Computed values

compound  system  functional  remark  Eth (thermochemical, 0 K) [eV]
gas-phase ion-pair formation e⁻ + Si(NMe2)2(OiPr) → Si(NMe2)2⁺ + OiPr⁻ + e⁻  -  ωB97M-V//ωB97X-D3(BJ)  not checked against measurements  8.68
gas-phase dissociative ionization e⁻ + BH3(py) → BH2(py) + H⁺ + 2 e⁻  py: pyridine  r2SCAN-D4//ωB97X-D3(BJ)  not checked against measurements  16.44
gas-phase electron-impact dissociative ionization HfCl3(OCH2CF3) + e⁻ → HfCl2(OCH2CF3)⁺ (rearranged) + Cl + 2e⁻  -  PBE0-D3(BJ)//ωB97X-D3(BJ)  not checked against measurements  11.94
gas-phase dissociative ionization e⁻ + LaCl2(NHMe) → LaCl2 + NHMe⁺ (rearranged) + 2 e⁻  -  CCSD(T)//ωB97X-D3(BJ)  not checked against measurements  9.94
gas-phase ion-pair formation e⁻ + Hdmpd → CH3CCHC(CH2)CH3⁺ (rearranged) + CH3⁻ + e⁻  parent molecule: 2,4-dimethyl-1,3-pentadiene  CCSD(T)//ωB97X-D3(BJ)  not checked against measurements  10.05
gas-phase dissociative ionization e⁻ + Mo(MeCp)(CO)2(NO) → Mo(MeCp)(CO)2⁺ + NO + 2 e⁻  -  ωB97M-V//ωB97X-D3(BJ)  not checked against measurements; far from the other functionals; a ground state's spin is unsure  9.77
dissociative electron attachment to gas-phase MoF2(NH2) forming NH2⁻ and MoF2  -  r2SCAN-D4//ωB97X-D3(BJ)  not checked against measurements  3.13
gas-phase electron-impact dissociative ionization As(O)H2 + e⁻ → As(O)H⁺ (rearranged) + H + 2e⁻  -  ωB97M-V//ωB97X-D3(BJ)  not checked against measurements  9.68
gas-phase ion-pair formation e⁻ + InMe(OMe)2 → InMe(OMe)⁺ + OCH3⁻ + e⁻  -  ωB97M-V//ωB97X-D3(BJ)  not checked against measurements  8.16
the gas-phase dissociative electron attachment e⁻ + BMeBr → BBr⁻ + CH3  -  CCSD(T)//ωB97X-D3(BJ)  not checked against measurements  2.54
gas-phase dissociative electron attachment e⁻ + BH2(NHtBu) → BH(NHtBu)⁻ + H  -  r2SCAN-D4//ωB97X-D3(BJ)  not checked against measurements  4.46
the gas-phase dissociative ionization e⁻ + ZnEtF → ZnEt⁺ + F + 2 e⁻  -  B2GP-PLYP-D3(BJ)//ωB97X-D3(BJ)  not checked against measurements  12.38